Computed values

## a-SiO$_2$ (4.1 OH/nm²), reaction O-H* + acetone → O-(acetone·H)*, 10 Pa gas pressure, 1.45 nm² cell
transition-state theory on rev-vdW-DF2//r2SCAN+rVV10 results
remark: this method missed its lab check on sticking probabilities; one patch of a glass that a learned potential made; the slab has a lower form
Arrhenius activation energy E$_a$ with the adsorbed state as initial state, T = 250 °C: 1.27 eV
log k (base 10, k in s⁻¹) for the surface reaction from the adsorbed state at 250 °C: -0.5
base-10 logarithm of the reverse rate coefficient in s⁻¹ at 250 °C: 7.5
log10 of the one-way (forward) rate per site in s⁻¹ at 250 °C, with no reverse reaction: -3.5